## rhombohedral Ti₃VWC₅ (No. 160)
SCAN+rVV10 results
density of states within about 0.4 eV of the Fermi energy: 0.347 states/eV per atom

## hexagonal AuCu₃ (No. 194), neutral point defect V_Cu, supercell of 24 atoms
r2SCAN-L results
density of states within about 0.4 eV of the Fermi energy: 0.309 states/eV per atom

## orthorhombic Ca₂Ni₄AlSi₃ (No. 21), point defect Ge_Si (4-fold site), 1 out of 9
OFR2 results
remark: doubtful: it includes the strain energy of another functional's geometry
substitutional energy: 0.18 eV

## cubic Sr₄Sb₃ (No. 220), neutral point defect V_Sb, supercell of 28 atoms
DFT-LDA results
density of states within about 0.4 eV of the Fermi energy: 0.412 states/eV per atom

## Zr2MnPt9 (P4/mmm), neutral Pt vacancy (site 3 of 4), 24-atom cell, from the pure elements
DFT (PBEsol) results
ΔEf: 2.36 eV

## NiTa2O6 (P42/mnm), Sb substituting for Ta, 1 in 8
r2SCAN+rVV10 results
total spin magnetic moment of the cell: 8 μB
largest on-site spin moment: 1.698 μB

## MgSc3Pt2 (Pmc21), neutral Pt vacancy (next to 4 Mg and 5 Sc), 24-atom cell
r2SCAN meta-GGA results
average outward relaxation of the first-neighbor shell around the defect: 0.040 Å
largest displacement of a host atom: 0.219 Å

## monoclinic InAl₂B₃N₆ (No. 8), neutral point defect V_N (site 1 of 6), pure-element reservoirs, 36-atom supercell
DFT (PBEsol) results
ΔEf: 3.72 eV

## CsClF6 (R-3m), (11-20) surface, 8.6 Å film
SG4 results
remark: doubtful: it includes the strain energy of another functional's geometry
γ_surf: 0.05 J/m2

## tetragonal Zr₂ZnAl (No. 139), (100) surface plane, 6.4 Å thin film
HSE06 hybrid DFT results
work function φ: 3.71 eV

## orthorhombic Cd₂SSe (No. 59), (100) surface plane, 3.9 Å thin film
r2SCAN meta-GGA results
calculated smallest direct gap: 1.373 eV

## monoclinic FeF₂ (No. 12)
DFT (PBEsol) results
remark: not the ground state
cell parameter a: 15.42 Å
lattice parameter b: 2.824 Å
lattice parameter c: 5.090 Å
mass per unit volume: 4.224 g/cm³
mean nearest-neighbor separation: 2.023 Å
lattice angle β of the conventional cell: 92.96 deg
observed: FeF2 (rutile, P42/mnm): density 4.28 g/cm³

## BaLa2Se3 (P-3m1)
AM05 results
remark: doubtful: it includes the strain energy of another functional's geometry
formation energy per atom: -2.05 eV per atom

## Ca3Ag2Zn (P4/mmm)
HSE06 hybrid DFT results
calculated energy band gap: 0.00 eV

## monoclinic ZrTiGeSi₃ (No. 5), (100) surface plane, 6.5 Å thin film
WC results
density of states within about 0.2 eV of the Fermi energy: 0.606 states/eV per atom

## SrAuP (P63/mmc), (11-20) surface, 6.5 Å film
LAK results
IP: 4.03 eV

## monoclinic Nb₃WMo₆ (No. 11), (010) surface plane, 9.0 Å thin film
HSE03 results
density of states within about 0.2 eV of the Fermi energy: 0.642 states/eV per atom

## β-SeO₂, point defect H_O (site 3 of 3), 1 out of 16
MS2 results
remark: doubtful: it includes the strain energy of another functional's geometry
substitutional energy: 2.30 eV

## cubic Fe₃Ge (No. 221), point defect Re_Fe, Re doping level: 16.7%
DFT (PBEsol) results
doped-site bond distance d_avg, averaged over the 12 nearest neighbours: 2.595 Å
atomic volume change ΔΩ/Ω0: 7.339 %

## orthorhombic KMnF₃ (No. 62), point defect Cd_Mn, 1 out of 8
PBEsol+DMFT results
remark: not the ground state
long-time d-shell moment in the paramagnet (maximum over sites): 4.917 μB
maximum instantaneous local moment of a d shell: 4.925 μB

## Co2PdAl3 (P4/mmm)
r2SCAN+rVV10 results
density of states within about 0.2 eV of the Fermi energy: 0.294 states/eV per atom

## A15 Ta₃Au (No. 223), point defect As_Au, 1 out of 8
TPSS results
density of states within about 0.4 eV of the Fermi energy: 1.030 states/eV per atom

## hexagonal Bi₃Se₃O (No. 176), (0001) surface plane, 9.0 Å thin film
GAM results
remark: doubtful: it includes the strain energy of another functional's geometry
γ_surf: 0.11 J/m2

## monoclinic In₃GaSe₄ (No. 6), sheet, 1 ML
HSE06@PBE results
remark: doubtful
conduction band minimum below the vacuum level: 4.09 eV

## monoclinic Sn₂Ge₃ (No. 8)
DFT-LDA results
density of states within about 0.4 eV of the Fermi energy: 0.066 states/eV per atom

## tetragonal BaPdInSn₂ (No. 107), (100) surface plane, 7.3 Å thin film
HSE06 hybrid DFT results
calculated energy band gap: 0.00 eV

## tetragonal AgInTe₂ (No. 122), point defect Y_Ag, 1 out of 8
DFT (PBEsol) results
calculated energy gap between occupied and unoccupied states: 0.000 eV
calculated widest DOS gap near the Fermi level EF: 0.202 eV
observed: undoped AgInTe2 (chalcopyrite, I-42d): band gap 0.96 eV

## cubic VMo₃ (No. 225), (110) surface plane, 8.7 Å thin film
HSE06 hybrid DFT results
calculated energy band gap: 0.00 eV

## monoclinic Ba₂P₇I (No. 11), point defect Se_P (site 5 of 5), 1 out of 28
AM05 results
calculated energy gap between occupied and unoccupied states: 0.138 eV

## trigonal Zr₄Sn₂CN (No. 164), neutral point defect V_Zr (next to 3 N), supercell of 32 atoms
HISS results
density of states within about 0.4 eV of the Fermi energy: 0.334 states/eV per atom

## hexagonal BaCdOPo (No. 186), (11-20) surface plane, 8.9 Å thin film
HSE06 hybrid DFT results
conduction band minimum below the vacuum level: 2.57 eV

## rhombohedral Rb₃SbF₆ (No. 146), point defect Hf_Sb, 1 out of 4
vdW-DF2 results
remark: doubtful
total spin magnetic moment of the cell: 0.001 μB
largest on-site spin moment: 0.000 μB